Relaxed structures from a DFT study of SiH3SiH2 adsorbed on Mo(321) precovered with 1.8 acac per nm²

They can include metastable forms and reference structures, such as a clean host or a free molecule. Learned potentials proposed many of the starting structures, and made any amorphous part.

A slab (C15H26Mo99O6Si2), relaxed in rev-vdW-DF2 with the first 45 atoms held:
148
Lattice="13.6343 0 0 -5.9991 12.2436 0 0 0 27.5" pbc="T T F"
Mo 0 0 6
Mo 2.363 1.36 6
Mo 4.727 2.721 6
Mo 7.09 4.081 6
Mo 9.453 5.442 6
Mo -1.818 6.802 6
Mo 0.545 8.162 6
Mo 2.909 9.523 6
Mo 5.272 10.883 6
Mo 9.271 0.291 6.841
Mo 11.635 1.652 6.841
Mo 0.364 3.012 6.841
Mo 2.727 4.373 6.841
Mo 5.09 5.733 6.841
Mo 7.453 7.093 6.841
Mo -3.818 8.454 6.841
Mo -1.454 9.814 6.841
Mo 0.909 11.175 6.841
Mo 4.908 0.583 7.683
Mo 7.272 1.943 7.683
Mo 9.635 3.304 7.683
Mo -1.636 4.664 7.683
Mo 0.727 6.025 7.683
Mo 3.09 7.385 7.683
Mo 5.454 8.745 7.683
Mo 7.817 10.106 7.683
Mo -3.454 11.466 7.683
Mo 0.545 0.875 8.525
Mo 2.909 2.235 8.525
Mo 5.272 3.595 8.525
Mo 7.635 4.956 8.525
Mo 9.998 6.316 8.525
Mo -1.272 7.677 8.525
Mo 1.091 9.037 8.525
Mo 3.454 10.397 8.525
Mo 5.817 11.758 8.525
Mo 9.817 1.166 9.366
Mo 12.18 2.526 9.366
Mo 0.909 3.887 9.366
Mo 3.272 5.247 9.366
Mo 5.636 6.608 9.366
Mo 7.999 7.968 9.366
Mo -3.272 9.328 9.366
Mo -0.909 10.689 9.366
Mo 1.454 12.049 9.366
Mo 3.083 0.119 10.227
Mo 5.446 1.478 10.226
Mo 7.816 2.839 10.216
Mo 10.178 4.183 10.221
Mo -1.101 5.557 10.212
Mo 1.259 6.919 10.222
Mo 3.631 8.284 10.214
Mo 6.011 9.635 10.217
Mo -5.266 10.985 10.225
Mo 12.4 0.411 11.036
Mo 1.106 1.752 11.029
Mo 8.198 5.855 11.044
Mo -3.072 7.203 11.033
Mo -0.73 8.57 11.046
Mo 3.457 3.141 11.079
Mo 5.833 4.504 11.074
Mo 1.643 9.948 11.055
Mo 4.029 11.311 11.069
Mo 7.974 0.722 11.901
Mo 10.364 2.034 11.868
Mo -0.903 3.408 11.909
Mo 1.43 4.761 11.87
Mo 3.789 6.138 11.858
Mo 6.169 7.487 11.88
Mo 8.555 8.847 11.918
Mo -2.705 10.209 11.937
Mo -0.368 11.593 11.855
Mo 6.013 2.391 12.743
Mo 10.728 5.027 12.742
Mo 1.852 7.762 12.732
Mo 4.207 9.11 12.738
Mo 3.669 0.971 12.795
Mo 8.393 3.735 12.786
Mo -0.521 6.429 12.786
Mo 6.56 10.517 12.776
Mo -4.678 11.852 12.764
Mo 1.624 2.601 13.539
Mo 3.969 4.039 13.458
Mo 6.272 5.402 13.454
Mo -0.17 9.434 13.511
Mo 2.27 10.811 13.499
Mo 4.543 12.161 13.46
Mo 12.896 1.322 13.571
Mo 8.677 6.772 13.565
Mo -2.559 7.988 13.577
Mo 6.156 0.156 14.316
Mo 8.589 1.65 14.287
Mo 10.922 2.927 14.333
Mo -0.407 4.404 14.281
Mo 2.017 5.547 14.338
Mo -4.608 9.795 14.297
Mo -2.136 10.937 14.326
Mo 4.315 7.024 14.379
Mo 6.706 8.409 14.364
H 0.468 8.83 15.143
H 2.522 10.248 15.267
C 0.522 1.978 15.618
C 9.921 7.326 15.556
Si 0.867 10.422 15.64
H 5.706 1.266 15.82
C -0.951 2.1 15.823
H 7.861 2.452 15.783
C 1.524 3.046 15.758
O 1.035 4.369 15.843
C 8.465 7.486 15.824
C -2.683 8.374 15.791
O -3.098 9.728 15.807
O -1.488 3.417 15.915
H 10.287 6.353 15.906
O 5.225 8.163 15.881
O 8.017 8.822 15.939
H 0.902 1.013 15.969
O 3.004 6.612 15.952
Si 7.223 0.971 16.419
H 3.129 1.793 16.492
H 3.498 3.531 16.51
C 2.7 2.789 16.674
H 8.23 5.532 16.704
H -1.294 7.039 16.738
H 12.511 0.176 16.767
H 5.528 10.585 16.815
H 11.024 1.158 16.866
C 12.124 1.195 16.901
H 6.82 6.585 16.939
C 7.917 6.567 16.901
C -1.704 8.048 16.889
H -0.876 8.766 16.922
C 4.802 8.628 17.04
H 1.05 10.014 17.076
C 2.83 7.109 17.159
H 0.748 6.685 17.308
C 5.548 9.792 17.583
H 2.379 2.85 17.732
C 3.681 8.089 17.671
H 6.609 9.546 17.745
H 12.431 1.563 17.898
C 1.658 6.597 17.922
H 8.308 6.871 17.89
H -2.221 8.075 17.866
H 1.777 5.524 18.138
H 5.097 10.168 18.508
H 3.422 8.502 18.645
H 1.523 7.148 18.86

A slab (C15H26Mo99O6Si2), relaxed in rev-vdW-DF2 with the first 45 atoms held:
148
Lattice="13.6343 0 0 -5.9991 12.2436 0 0 0 27.5" pbc="T T F"
Mo 0 0 6
Mo 2.363 1.36 6
Mo 4.727 2.721 6
Mo 7.09 4.081 6
Mo 9.453 5.442 6
Mo -1.818 6.802 6
Mo 0.545 8.162 6
Mo 2.909 9.523 6
Mo 5.272 10.883 6
Mo 9.271 0.291 6.841
Mo 11.635 1.652 6.841
Mo 0.364 3.012 6.841
Mo 2.727 4.373 6.841
Mo 5.09 5.733 6.841
Mo 7.453 7.093 6.841
Mo -3.818 8.454 6.841
Mo -1.454 9.814 6.841
Mo 0.909 11.175 6.841
Mo 4.908 0.583 7.683
Mo 7.272 1.943 7.683
Mo 9.635 3.304 7.683
Mo -1.636 4.664 7.683
Mo 0.727 6.025 7.683
Mo 3.09 7.385 7.683
Mo 5.454 8.745 7.683
Mo 7.817 10.106 7.683
Mo -3.454 11.466 7.683
Mo 0.545 0.875 8.525
Mo 2.909 2.235 8.525
Mo 5.272 3.595 8.525
Mo 7.635 4.956 8.525
Mo 9.998 6.316 8.525
Mo -1.272 7.677 8.525
Mo 1.091 9.037 8.525
Mo 3.454 10.397 8.525
Mo 5.817 11.758 8.525
Mo 9.817 1.166 9.366
Mo 12.18 2.526 9.366
Mo 0.909 3.887 9.366
Mo 3.272 5.247 9.366
Mo 5.636 6.608 9.366
Mo 7.999 7.968 9.366
Mo -3.272 9.328 9.366
Mo -0.909 10.689 9.366
Mo 1.454 12.049 9.366
Mo 3.099 0.109 10.224
Mo 5.444 1.481 10.219
Mo 7.808 2.845 10.225
Mo 10.184 4.197 10.224
Mo -1.094 5.557 10.225
Mo 1.267 6.906 10.225
Mo 3.63 8.275 10.213
Mo 5.99 9.643 10.213
Mo -5.272 10.995 10.225
Mo 1.107 1.768 11.034
Mo -0.705 8.573 11.047
Mo 1.65 9.911 11.03
Mo 12.38 0.428 11.069
Mo 3.47 3.136 11.07
Mo 5.838 4.507 11.071
Mo 8.204 5.867 11.066
Mo -3.06 7.228 11.075
Mo 4.008 11.301 11.074
Mo 1.449 4.777 11.848
Mo 7.982 0.687 11.872
Mo 10.337 2.061 11.872
Mo -0.914 3.42 11.925
Mo 3.794 6.132 11.905
Mo 6.16 7.489 11.852
Mo 8.511 8.854 11.871
Mo -2.732 10.197 11.895
Mo -0.354 11.565 11.911
Mo 1.841 7.797 12.73
Mo -4.702 11.834 12.744
Mo 3.661 0.939 12.769
Mo 6.036 2.331 12.785
Mo 8.394 3.686 12.767
Mo 10.73 5.034 12.766
Mo -0.518 6.417 12.777
Mo 4.222 9.152 12.793
Mo 6.569 10.48 12.766
Mo 12.84 1.251 13.453
Mo 1.576 2.617 13.496
Mo 4.028 3.963 13.518
Mo 6.347 5.378 13.476
Mo 8.683 6.737 13.455
Mo -2.621 8.089 13.454
Mo 2.185 10.785 13.523
Mo 4.532 12.191 13.461
Mo -0.188 9.498 13.569
Mo 6.152 0.276 14.312
Mo 8.59 1.477 14.345
Mo -0.337 4.279 14.311
Mo 1.964 5.6 14.314
Mo 4.493 7.063 14.309
Mo 6.752 8.385 14.335
Mo 10.887 2.944 14.379
Mo -4.552 9.751 14.384
Mo -2.18 11.113 14.364
H 2.058 2.042 15.229
H 4.126 3.32 15.37
C 1.183 10.104 15.613
Si 2.541 3.569 15.735
C 2.141 11.216 15.742
C -0.285 10.166 15.81
O 7.62 0.286 15.855
O 9.55 2.617 15.931
O -1.649 3.877 15.929
H 1.614 9.146 15.926
O -3.636 10.855 15.914
O -0.825 11.477 15.923
H 1.587 6.606 16.025
O 7.787 9.245 15.977
H 4.061 7.655 16.072
Si 3.151 6.254 16.303
H 3.773 10.003 16.445
H 4.115 11.752 16.468
C 3.335 10.991 16.643
H -0.418 8.204 16.678
H -1.923 9.14 16.819
C -0.826 9.21 16.856
C -3.981 11.183 17.144
H 2.722 0.95 17.226
C 9.436 3.088 17.153
H 7.321 3.277 17.216
C -1.954 4.198 17.171
C 7.679 9.647 17.228
H -0.732 5.935 17.314
H 5.589 9.303 17.506
C 10.465 3.826 17.75
H 3.026 11.046 17.706
C 2.822 0.007 17.799
H 7.92 1.743 17.847
C 8.129 2.824 17.82
H 3.268 6.146 17.791
C -5.077 10.58 17.775
H -2.106 11.999 17.786
H 0.033 4.463 17.913
C -0.926 5.009 17.882
H -0.525 9.538 17.87
H 6.622 7.945 17.964
C 6.547 9.046 17.99
H 2.485 0.183 18.828
H 8.099 3.24 18.834
H 10.291 4.163 18.771
H -5.271 10.885 18.802
H -1.239 5.263 18.902
H 6.529 9.388 19.031

A slab (C15H26Mo99O6Si2), relaxed in rev-vdW-DF2 with the first 45 atoms held:
148
Lattice="13.6343 0 0 -5.9991 12.2436 0 0 0 27.5" pbc="T T F"
Mo 0 0 6
Mo 2.363 1.36 6
Mo 4.727 2.721 6
Mo 7.09 4.081 6
Mo 9.453 5.442 6
Mo -1.818 6.802 6
Mo 0.545 8.162 6
Mo 2.909 9.523 6
Mo 5.272 10.883 6
Mo 9.271 0.291 6.841
Mo 11.635 1.652 6.841
Mo 0.364 3.012 6.841
Mo 2.727 4.373 6.841
Mo 5.09 5.733 6.841
Mo 7.453 7.093 6.841
Mo -3.818 8.454 6.841
Mo -1.454 9.814 6.841
Mo 0.909 11.175 6.841
Mo 4.908 0.583 7.683
Mo 7.272 1.943 7.683
Mo 9.635 3.304 7.683
Mo -1.636 4.664 7.683
Mo 0.727 6.025 7.683
Mo 3.09 7.385 7.683
Mo 5.454 8.745 7.683
Mo 7.817 10.106 7.683
Mo -3.454 11.466 7.683
Mo 0.545 0.875 8.525
Mo 2.909 2.235 8.525
Mo 5.272 3.595 8.525
Mo 7.635 4.956 8.525
Mo 9.998 6.316 8.525
Mo -1.272 7.677 8.525
Mo 1.091 9.037 8.525
Mo 3.454 10.397 8.525
Mo 5.817 11.758 8.525
Mo 9.817 1.166 9.366
Mo 12.18 2.526 9.366
Mo 0.909 3.887 9.366
Mo 3.272 5.247 9.366
Mo 5.636 6.608 9.366
Mo 7.999 7.968 9.366
Mo -3.272 9.328 9.366
Mo -0.909 10.689 9.366
Mo 1.454 12.049 9.366
Mo 3.087 0.121 10.213
Mo 5.446 1.473 10.225
Mo 7.82 2.833 10.22
Mo 10.18 4.193 10.228
Mo -1.1 5.55 10.216
Mo 1.276 6.914 10.211
Mo 3.634 8.283 10.217
Mo 5.993 9.64 10.226
Mo -5.269 10.988 10.214
Mo 12.372 0.411 11.022
Mo 5.828 4.482 11.031
Mo -3.075 7.215 11.047
Mo -0.717 8.562 11.023
Mo 1.114 1.774 11.071
Mo 3.469 3.138 11.054
Mo 8.203 5.851 11.077
Mo 1.653 9.948 11.076
Mo 4.016 11.311 11.069
Mo 7.981 0.699 11.875
Mo 10.357 2.063 11.925
Mo -0.899 3.44 11.872
Mo 1.464 4.769 11.86
Mo 3.814 6.135 11.917
Mo 6.18 7.499 11.915
Mo 8.546 8.839 11.856
Mo -2.721 10.224 11.915
Mo -0.385 11.575 11.88
Mo 6.034 2.317 12.747
Mo -0.498 6.468 12.717
Mo -4.72 11.824 12.746
Mo 3.661 1.022 12.786
Mo 8.369 3.675 12.792
Mo 10.751 5.102 12.824
Mo 1.807 7.791 12.774
Mo 4.198 9.149 12.776
Mo 6.589 10.475 12.753
Mo 12.856 1.232 13.484
Mo 1.61 2.618 13.539
Mo 6.364 5.288 13.542
Mo 8.699 6.726 13.463
Mo -0.186 9.429 13.539
Mo 2.162 10.84 13.468
Mo 4.481 12.153 13.46
Mo 3.967 4.055 13.585
Mo -2.555 8.154 13.564
Mo -0.319 4.304 14.215
Mo 6.216 0.129 14.347
Mo 10.933 2.89 14.342
Mo 4.272 7.109 14.254
Mo 6.784 8.282 14.268
Mo -4.538 9.665 14.339
Mo -2.233 11.23 14.283
Mo 8.542 1.591 14.415
Mo 1.986 5.604 14.358
H -2.243 4.74 14.705
H 12.765 0.771 15.273
Si -0.063 2.263 15.647
C 5.234 4.71 15.599
C -1.297 8.789 15.579
C 6.251 5.776 15.738
C -0.291 9.861 15.744
C 3.761 4.838 15.838
O 5.8 7.112 15.765
C -2.768 8.912 15.824
O -0.782 11.183 15.841
O 3.236 6.157 15.919
H -0.916 7.82 15.926
O -3.303 10.23 15.894
O 7.207 1.21 15.968
O 9.665 2.428 15.978
H 5.612 3.752 15.977
H 8.227 6.213 16.49
H 1.29 8.591 16.499
H 1.674 10.326 16.535
H 7.772 4.494 16.555
H 3.453 2.897 16.739
C 7.398 5.517 16.683
C 0.868 9.589 16.679
H -3.024 6.986 16.768
C 3.22 3.953 16.943
C -3.292 8.038 16.945
H 2.127 4.05 17.012
H 9.247 8.114 17.016
C 7.214 1.463 17.264
C 9.436 2.618 17.262
H 5.094 1.401 17.515
H 10.557 4.411 17.512
H 1.662 0.491 17.684
H 7.067 5.648 17.732
H 0.528 9.645 17.732
Si 0.47 1.395 17.768
C 8.28 2.127 17.876
H 11.456 2.94 17.875
H 3.658 4.243 17.916
H -2.862 8.359 17.912
C 6.002 1.035 18.021
C 10.465 3.415 17.982
H -0.084 12.181 18.027
H 12.958 0.608 18.328
H 0.785 2.485 18.745
H 8.181 2.321 18.943
H 10.224 3.531 19.044
H 6.023 1.408 19.051
